DFT results

A Cl atom (bonded to Hf, and to Ti of the surface; one of 3 alike) of intact adsorbed HfCl4 on bare C54-TiSi2(001) (coverage 0.64 per nm²) was studied in r²SCAN on r²SCAN+rVV10 geometries (remark: the thin slab distorts; the surface is metastable, as it has a lower form; partly dissociated, with a bond stretched by over 18%), where its ground-state q_Bader(Cl) equals -0.69 e, its Bader charge on Cl in the core-hole state, including the charge of the hole equals -0.06 e, its adsorbate Bader electron gain in the core-hole state (overstates charge transfer) equals 0.57 and its CLS_max − CLS_min for Cl 2p3/2 over like atoms (initial state) equals 0.32 eV.
a single Cu adatom on β-Si3N4(10-10) with 4.5 NH2 and 4.5 NH per nm² (without surface reaction) was studied in r²SCAN+rVV10 (remark: this method missed its lab check; may include a change of the surface itself), where its binding energy relative to the free atom (positive = bound) equals 1.27 eV.
Within HSE, Ir incorporated on the Si sublattice (Ir_Si) in α-quartz SiO2 (No. 154) (μ_i = μ_i(pure element) for every species) (remark: a hybrid suits this metal reservoir poorly; not checked against measurements) is found to have a ΔE_f(q = -2) with the Fermi energy at the VBM of 21.17 eV, a ΔE_f(q = -3) with the Fermi energy at the VBM of 28.34 eV and a ΔE_f(q = -4) with the Fermi energy at the VBM of 35.77 eV.
Within harmonic transition-state theory on optB88-vdW//rev-vdW-DF2, the decomposition of surface-bound CH3NCHO to surface-bound CH3NCO and hydrogen adatom on Cu(111) (remark: the same calculation in rev-vdW-DF2 missed its lab check on barriers) is found to have a log₁₀ of the forward rate constant k_f (s⁻¹) at 200 °C of -0.2, a log₁₀ of the forward rate constant k_f (s⁻¹) at 300 °C of 2.1, a log₁₀ of the forward rate constant k_f (s⁻¹) at 400 °C of 3.8 and a 300 °C reverse rate constant per site at unit coverages, log10(k/s⁻¹) of 8.9.
MoO2Cl2 adsorbed on a full inhibitor layer of benzenethiol (bound by PhSH → C6H5S* + ½ H2; 2.8 per nm²) on clean TiN(100) surface (1.78 nm² supercell) was studied in transition-state theory on optB88-vdW//r²SCAN+rVV10 (remark: not checked against measurements; with estimated vibrations), where its molecular desorption activation energy from the local Arrhenius slope at 400 °C equals 1.29 eV, its lg(k_des/s⁻¹), molecular desorption, T = 250 °C equals 6.7, its lg(k_des/s⁻¹), molecular desorption, T = 400 °C equals 9.5 and its lg(k_des/s⁻¹), molecular desorption, T = 550 °C equals 11.2.
Within r²SCAN, polar orthorhombic (Pca21) ZrO2 with Ca on 3.12% of the cation sites and compensating vacancies on 1.56% of the O sites ((001) film at +1% biaxial strain, one quasi-random Zr31CaO63 cell, single domain, axis 1 the long one and 3 along the polarization as counted from fluorite) (remark: not checked against measurements) is found to have a piezoelectric strain coefficient d33,f of a clamped thin film, normal to the film plane of -4.53 pm/V.
A surface W atom (bonded to 10 W, and to O of the adsorbate; level with the adsorbate-free surface's top heavy atom; one of 3 alike) beside the adsorbed product of the step MoO2Cl2 → MoOCl2* + O* on clean W(110) surface (θ = 0.88 nm⁻²) was studied in r²SCAN+rVV10 (remark: the product may have lower forms), where its shortest W-W bond distance equals 2.68 angstrom, its largest bonded W–W distance equals 3.17 angstrom and its r(W_surf–O_ads) equals 2.05 angstrom.
the gas-phase reaction HfCp(NEtMe)3 → HfCp(NEtMe)2 + NEtMe was studied in a collision-limit estimate on ωB97M(2)//PBE0-D3(BJ) (remark: not checked against measurements), where its log₁₀ of the upper-bound high-pressure-limit rate coefficient in s⁻¹ at 200 °C equals -21.6, its log₁₀ of the upper-bound high-pressure-limit rate coefficient in s⁻¹ at 300 °C equals -14.3 and its log₁₀ of the upper-bound high-pressure-limit rate coefficient in s⁻¹ at 400 °C equals -9.1.
anatase TiO2 with 2 Mg for Ti and 2 O vacancies in 8 formula units (lowest arrangement found, stress-free, space group P21, the ideal anatase cell's axes a ≤ b, single domain at 0 K and fixed strain) was studied in GGA-PBEsol (remark: the same calculation in r2SCAN+rVV10 missed its lab check; the anatase cell is probably only metastable; the anatase cell is partly reconstructed), where its Tr(ε_static)/3 equals 19.6, its static dielectric constant ε_0 in the a direction equals 16.4, its zero-frequency dielectric constant for E ∥ b equals 19.1 and its static relative permittivity along the c axis equals 23.3.
polar orthorhombic (Pca21) ZrO2 with Gd on 12.5% of the cation sites and F on 6.25% of the anion sites (stress-free, one quasi-random Zr28Gd4O60F4 cell, single domain, axis 1 the long one and 3 along the polarization as counted from fluorite) was studied in LDA (remark: not checked against measurements), where its C11 equals 373 GPa, its C22 equals 371 GPa, its C33 equals 361 GPa, its C23 equals 136 GPa, its C13 equals 129 GPa and its C12 equals 156 GPa.
The reaction O-H* + HfCl4 → O-HfCl3* + HCl at a full inhibitor layer of butylphosphonic acid (bound by BuPO3H2 + OH* → PC4H10O3* + H2O; 3.3 per nm²), less one molecule per cell, on a-HfO2 (6.7 OH/nm²) (1.19 nm² supercell) was studied in r²SCAN+rVV10 (remark: an unconfirmed saddle; one patch of a glass that a learned potential made), where its reacting H-Cl distance at the transition state equals 1.30 angstrom, its reacting Hf-O distance at the transition state equals 2.09 angstrom, its reacting O-H distance at the transition state equals 2.07 angstrom and its reacting Hf-Cl distance at the transition state equals 4.14 angstrom.
Within LAK on r²SCAN geometries, a Zn atom (bonded to 4 O; 3.83 Å from the defect) at interstitial H (charge +1; as a hydroxyl; nearest metals Zn at 2.5 Å, Zn at 2.5 Å, Zn at 2.6 Å, Zn at 2.6 Å and Zn at 2.6 Å) in non-crystalline In-Zn oxide of metal composition In:Zn = 1:3 (remark: such values missed their lab check; a learned potential made the glass; includes a lasting rearrangement of the glass) is found to have a C_Q(⁶⁷Zn) of 13.9 MHz.
Within r²SCAN+rVV10, the band of the symmetric Ge-H stretch of GeH3 bonded to Ge (one mode per cell) at the reacting site after the step Ge2H6(g) → GeH3* + GeH3* (at neighbouring atoms of two dimers in one row (bare Si and bare Ge)) on otherwise H-covered Si(001)-2×1 (2.4 nm² cell) (remark: not checked against measurements; this method's intensities are noisy on Si and Ge, and weak ones by twofold or more; the product may have lower forms) is found to have a surface-normal component of the infrared intensity per cell of 25 km/mol.
Within LAK + Boltzmann transport, L12 Al3Li(111) with 8.1 O atoms per nm², deposited at random and annealed (averaged over 2 configurations, surface cell area 111 Å²) (remark: the same calculation in r2SCAN missed its lab check on pure metals) is found to have a complement of the specularity parameter, 1 - p (0 for specular scattering) of 0.876 and a resistivity size-effect coefficient per surface, Δρ × t, thick-film limit of 12.92 μΩ cm nm.
Within a collision-limit estimate on ωB97M-V//PBE0-D3(BJ) with Lindemann falloff, the gas-phase reaction WCl3 → WCl2 + Cl (remark: not checked against measurements; a ground state's spin is unsure) is found to have a log10 of the upper-bound rate coefficient in s⁻¹ (300 °C, 100 Pa N2 buffer gas) of -25.2.
Within B3LYP-D4/C-PCM, the fourth transition state in the aqueous cleavage of the Si-Ge bond of SiH2(GeH3)-GeH3 (a cluster model of SiGe) by HF2⁻ (3 further explicit waters, etchant at 1 mol/L, associative path; at this point: 2 H transfers) is found to have a Si–Ge(leaving group) distance of 4.369 angstrom and a magnitude of the imaginary vibrational frequency of 123 cm-1.